DFT results

| Compound | Symmetry | Case | Theory | Remark | Result |
|---|---|---|---|---|---|
| rhombohedral COTe | R3m, rhombohedral | +1% uniaxial strain along [11-20] | HSE06+D3 | - | lattice parameter c 6.307 Å; D$_{calc}$ 2.833 g cm⁻³; nearest-neighbor distance averaged over all atoms 1.413 Å; shortest C–neighbor distance in the first coordination shell 1.156 Å; longest center-to-vertex distance in the C coordination polyhedron 1.156 Å; average lateral strain -0.178 % |
| trigonal Hf$_{2}$ZrS$_{4}$Se$_{2}$ | P-3m1, trigonal | - | SevenNet-0+D3(BJ) (machine-learned potential) | - | C$_{44}$ 12.23 GPa; Poisson's ratio (Hill) 0.261 |
| Fe2Au5Si | Pbam | - | DFT-r2SCAN | not the ground state | D$_{calc}$ 14.49 g cm⁻³; nearest-neighbor distance averaged over all atoms 2.617 Å; lattice parameter a 5.701 Å; unit cell dimension b 10.76 Å; lattice parameter c 4.204 Å; mean radius of the first coordination shell around the gold site 2.878 Å |
| tetragonal Mg$_{4}$GaIn$_{5}$ | P4/mmm, tetragonal | - | DFT-PBEsol | - | computed band-gap energy 0.00 eV |
| monoclinic C$_{4}$H$_{6}$ | C2/m, monoclinic | -0.75% biaxial strain in the (001) plane | rVV10 | - | volume 8.8 Å³/atom |
| tetragonal ZrTiFe$_{2}$Ir$_{2}$Ga$_{2}$ | I-4, tetragonal | - | MS-B86bl | - | density of states within about 0.4 eV of the Fermi energy 0.422 states/eV per atom |
| cubic ZrRh$_{2}$Ga | Fm-3m, cubic | - | DFT-PBEsol | - | D$_{calc}$ 9.960 g cm⁻³; nearest-neighbor distance averaged over all atoms 2.708 Å; lattice parameter a 6.254 Å; average nearest-neighbor distance at the 8-coordinate Rh site 2.708 Å |
| cubic UPt$_{4}$Cu | F-43m, cubic | - | DFT-r2SCAN | - | volume 17.1 Å³/atom |